Calculated properties

Within r2SCAN-D4//ωB97X-D3(BJ), the gas-phase dissociative electron attachment e⁻ + MoCl5 → MoCl4 + Cl⁻ (remark: not checked against measurements) is found to have a minimum energy thermochemically required for the reaction at 0 K of -1.49 eV.

Within rev-vdW-DF2, cobalt disilicide(111) surface (No. 225) (outer planes as cut: Si/Co/Si/Si at depths of 0.0/0.8/1.5/3.1 Å) (remark: not checked against measurements) is found to have a specific surface energy of 1.6 J m-2.

The reaction O-H* + Hf(NMe2)4 → O-Hf(NMe2)3* + HNMe2 (Hf(NMe2)4 = tetrakis(dimethylamido)hafnium) at a full inhibitor layer of bis(dimethylamino)dimethylsilane (bound by SiMe2(NMe2)2 + H* → SiC4H12N* + C2H7N; 1.8 per nm²), less one molecule per cell, on amorphous Al2O3 with 7.2 OH per nm² (1.11 nm² cell) was studied in optB88-vdW//r2SCAN+rVV10 (remark: not checked against measurements; one patch of a glass that a learned potential made; other bonds change too; the slab has a lower form), where its reaction energy from the separated reactants to the adsorbed products equals -3.51 eV and its ΔE, separated reactants → separated products equals -1.80 eV.

Na on Ga's site in alpha-Ga2O3 (R-3c) (charge -2, no free-carrier scattering, 1e20 defects/cm³) was studied in r2SCAN + T-matrix and Boltzmann transport (remark: this method missed its lab check on dopants that give free carriers; the defect's scattering is probably a little low), where its average rate of phonon scattering by defects at 1.5 THz equals 0.67 ns⁻¹, its average rate of phonon scattering by defects at 2 THz equals 1.9 ns⁻¹, its average rate of phonon scattering by defects at 3 THz equals 11 ns⁻¹, its average rate of phonon scattering by defects at 4 THz equals 48 ns⁻¹, its average rate of phonon scattering by defects at 6 THz equals 74 ns⁻¹ and its average rate of phonon scattering by defects at 8 THz equals 100 ns⁻¹.

Within DFT-r2SCAN, a Ga atom (neighbours O at 1.82, 1.83, 1.92 and 1.92 Å; nearest metal Zn at 2.84 Å; 7.72 Å from the defect) at an O vacancy holding one H (charge 0; as H on metal; the missing O was bonded to 2 Ga and 2 Zn; nearest metals Zn at 1.9 Å, Zn at 2.0 Å, Ga at 2.4 Å, Ga at 2.4 Å and Zn at 3.1 Å) in non-crystalline Ga-Zn oxide of metal composition Ga:Zn = 1:1 (remark: not checked against measurements; a learned potential made the glass; this method's Ga and In couplings were 30 to 70% too small in two measured radicals; the isotropic part lacks core polarization; this form is never the stable one in HSE06) is found to have an isotropic component of the ⁶⁹Ga hyperfine coupling tensor of 58.9 MHz, a principal hyperfine parameter A<sub>ii</sub>(⁶⁹Ga), smallest by absolute value of 57.5 MHz, a ⁶⁹Ga HFC tensor principal value of intermediate magnitude of 57.7 MHz and a gallium-69 principal hyperfine parameter A of largest magnitude of 61.5 MHz.

wz-AlN:Be,Si with 25% Be and 25% Si as percentages of all cation sites (fully relaxed Al<sub>24</sub>Be<sub>12</sub>Si<sub>12</sub>N<sub>48</sub> supercell, one special quasi-random structure) was studied in DFT-HSE06 (remark: the same calculation in r2SCAN+rVV10 missed its lab check), where its ε<sub>∞</sub>,⊥ equals 4.24 and its ε<sub>zz</sub>^∞ (z ∥ c) equals 4.40.

Within DD-RSH-CAM, a bismuth atom occupying a silicon lattice site in beta-silicon nitride (No. 176) is found to have a r<sub>min</sub>(Bi–N), charge state q = +1 of 2.00 Å, an off-centre displacement of the Bi atom at charge +1 of 0.11 Å, a r<sub>min</sub>(Bi–N), charge state q = -1 of 2.12 Å, an off-centre displacement of the Bi atom at charge -1 of 1.81 Å, a r<sub>min</sub>(Bi–N), charge state q = -2 of 2.15 Å and an off-centre displacement of the Bi atom at charge -2 of 1.99 Å.

gaseous SiF2(hfac) (name: difluoro(hexafluoroacetylacetonato)silicon) was studied in ωB97M-V//ωB97X-D3(BJ) (remark: not checked against measurements), where its IP_ad equals 7.97 eV.

HBr-covered AlN(10-10) (9.7 HBr/nm², initially bare) (A = 0.93 nm² per surface cell) was studied in HSE06//r2SCAN+rVV10 (remark: a rebuilt layer, which a real surface needn't reach), where its valence band edge of the top half of the slab, referenced to the vacuum level equals -8.20 eV and its lowest unoccupied eigenvalue of the upper half of the slab, aligned to the vacuum level equals -3.41 eV.

H<sub>2</sub>O/CoSi(100) with mixed Co/Si termination was studied in detailed balance with unit sticking on RPBE//rev-vdW-DF2 (remark: the same calculation in rev-vdW-DF2 missed its lab check on binding energies), where its log10(k<sub>des</sub>/s⁻¹) at 200 °C equals 13.0, its log10(k<sub>des</sub>/s⁻¹) at 300 °C equals 13.4 and its log10(k<sub>des</sub>/s⁻¹) at 400 °C equals 13.6.

The etch step (*Si)3SiH + HF(g) + HF(g) → (*Si)3SiF + HF(g) + H2(g) (HF replacing H, with a second HF as the proton's relay) on (111) surface of silicon with one H atop every top-layer Si atom (A = 1.15 nm² per surface cell) was studied in r2SCAN+rVV10, where its length of the Si–F bond formed in the reaction, in the product geometry equals 1.62 Å.

dissociation of adsorbed SiBrI into SiI* and Br* on Si-terminated Mo<sub>3</sub>Si(110) was studied in rev-vdW-DF2, where its breaking Br-Si bond distance at the TS equals 2.95 Å, its modulus of the imaginary harmonic frequency of the transition structure on a rigid slab equals 132 cm^-1, its q<sub>Bader</sub>(ads) at the TS equals -0.48 e and its zero-point energy correction to the forward activation energy equals -0.01 eV.

An O atom (bonded to 1 In, 1 Ga and 1 Zn at 1.83 to 2.11 Å) in amorphous In-Ga-Zn oxide (In:Ga:Zn = 4:2:3) (defect-free, quenched sample 6) was studied in HSE06 on r2SCAN geometries (remark: such values missed their lab check; a learned potential made the glass; the sign means little, as η is near 1), where its ¹⁷O quadrupole coupling constant (C_Q) equals 4.80 MHz.

As on Si's site next to interstitial F in α-quartz SiO2 (P3221) (charge -1, spin 1/2, about C1 symmetry, nucleus: F with 1 As at 1.84 Å, part of the defect, 1.84 Å from the atom with the most spin) was studied in PBEsol on HSE06 geometries (remark: this charge is never the stable one; in a test radical the isotropic part was over 25% off the all-electron value), where its Fermi contact hyperfine constant for ¹⁹F equals 252 MHz and its ¹⁹F dipolar hyperfine coupling T (A∥ = A<sub>iso</sub> + 2T) equals 160 MHz.

a bilayer of WSSe (Se-W-S from the bottom) on WSSe (S-W-Se from the bottom) in AbA BcB stacking (sites lettered from the bottom, anions in capitals) was studied in r2SCAN+rVV10 (remark: not checked against measurements), where its VB edge position at Γ relative to E<sub>vac</sub> on the upper side equals -5.859 eV, its contribution of layer 1 from the bottom to the valence band maximum equals 45 %, its contribution of layer 2 from the bottom to the valence band maximum equals 55 %, its CBM energy at 0.55 of the distance from Γ to K, referenced to the top-surface vacuum level equals -4.251 eV, its layer-projected weight of the conduction band minimum (CBM) on layer 1 from the bottom equals 57 % and its layer-projected weight of the conduction band minimum (CBM) on layer 2 from the bottom equals 43 %.

Within PBE0-D3(BJ)//ωB97X-D3(BJ), gaseous MoO2ClI (name: chloroiododioxomolybdenum) (remark: not checked against measurements) is found to have a vertical IP of 10.34 eV and an AEA of 2.73 eV.